Calculated properties

wurtzite GaN (P6₃mc), gallium vacancy, charge 0, spin 3/2, about C3v symmetry, nucleus: Ga with 4 N at 1.95 to 1.96 Å, 3.56 Å from the atom with the most spin, mean of 3 alike; HSE06; CQ(⁶⁹Ga): 2.44 MHz; asymmetry of the EFG tensor: 0.59; net unpaired spin inside the atomic Voronoi polyhedron: -0.001 electrons; integrated p spin density inside the atomic PAW sphere: -0.001 electrons